Formula & Symmetry & Theory & Result \\
\hline
orthorhombic IrNiSi$_2$ & Pmm2 & r2SCAN & DOS at E$_F$ with SOC 0.29 per eV per atom; atomisation energy per atom including spin-orbit effects 5.55 eV per atom \\
LiMnUS4 & Imma & r2SCAN & DOS at E$_F$ with SOC 0.26 per eV per atom \\
orthorhombic Bi$_2$SnLa$_5$ & Pbam & r2SCAN+rVV10 & DOS at E$_F$ with SOC 0.93 per eV per atom \\
tetragonal SnHgPo & P4/nmm & r2SCAN+rVV10 & DOS at E$_F$ with SOC 0.13 per eV per atom \\